1. the gas-phase protolysis TaH2Cp2(OH) + H2O → TaHCp2(OH)2 + H2: ωB97X-D3(BJ) entropy of reaction at 298 K and 1 bar -31.0 J/(mol K), zero-point energy difference (products minus reactants) -10.2 kJ mol⁻¹
2. gas-phase protolysis MoHCp(CO)3 + N2H4 → Mo(NH2NH)Cp(CO)3 + H2: ωB97X-D3(BJ) entropy of reaction at 298 K and 1 bar -45.4 J/(mol K), zero-point energy difference (products minus reactants) -20.4 kJ mol⁻¹
3. the gas-phase reaction CoCp(CO)2 + SiH(OSiH3)3 → CoH(CO)2 + Si(OSiH3)3(cyclo[CHCHCHCHCH]), second reactant: a molecular model of a hydride; surface modeled: silica: ωB97X-D3(BJ) entropy of reaction at 298 K and 1 bar 32.9 J/(mol K), zero-point energy difference (products minus reactants) -15.4 kJ mol⁻¹
4. reaction of W(CH₃)₆ with CH₃OH to form W(CH₃O)(CH₃)₅ and CH₄ in the gas phase: ωB97X-D3(BJ) entropy of reaction at 298 K and 1 bar -22.3 J/(mol K), zero-point energy difference (products minus reactants) 1.3 kJ mol⁻¹
5. ligand-exchange pathway from TiHBr₃ + AlH₃ to TiH₂Br₂ + AlH₂Br in the gas phase: ωB97X-D3(BJ) entropy of reaction at 298 K and 1 bar 22.8 J/(mol K), zero-point energy difference (products minus reactants) 0.7 kJ mol⁻¹
6. gas-phase abstraction Sb(N(CH₃)₂)3 + OH → Sb(CH₃NCH₂)(N(CH₃)₂)2 + H₂O: ωB97X-D3(BJ) entropy of reaction at 298 K and 1 bar 20.1 J/(mol K), zero-point energy difference (products minus reactants) -3.2 kJ mol⁻¹
7. the gas-phase oxidative addition PtCl2(CO)2 + GeH4 → PtH(GeH3)Cl2(CO)2: ωB97X-D3(BJ) entropy of reaction at 298 K and 1 bar -127.0 J/(mol K), zero-point energy difference (products minus reactants) 6.0 kJ mol⁻¹
8. reaction of Sn(CH₃)I₃ with HI to form SnI₄ and CH₄ in the gas phase: ωB97X-D3(BJ) entropy of reaction at 298 K and 1 bar -29.7 J/(mol K), zero-point energy difference (products minus reactants) 9.5 kJ mol⁻¹
9. reaction of SiCl₄ with (CH₃)₂NNH₂ to form SiCl₃NHN(CH₃)₂ and HCl in the gas phase: ωB97X-D3(BJ) entropy of reaction at 298 K and 1 bar -13.2 J/(mol K), zero-point energy difference (products minus reactants) -13.0 kJ mol⁻¹
10. MoBr₄ + (CH₃)₃CNH₂ → Mo((CH₃)₃CNH)Br₃ + HBr (protonolysis, gas phase): ωB97X-D3(BJ) entropy of reaction at 298 K and 1 bar -8.7 J/(mol K), zero-point energy difference (products minus reactants) -13.4 kJ mol⁻¹
11. gas-phase silyl group transfer between PtCl₂(CO)₂ and Si₂Cl₆ producing Pt(SiCl₃)Cl(CO)₂ and SiCl₄: ωB97X-D3(BJ) entropy of reaction at 298 K and 1 bar -8.4 J/(mol K), zero-point energy difference (products minus reactants) -0.2 kJ mol⁻¹
12. the gas-phase abstraction SiCl(CH3)3 + CH3 → SiCl(CH2)(CH3)2 + CH4: ωB97X-D3(BJ) entropy of reaction at 298 K and 1 bar 8.7 J/(mol K), zero-point energy difference (products minus reactants) 3.9 kJ mol⁻¹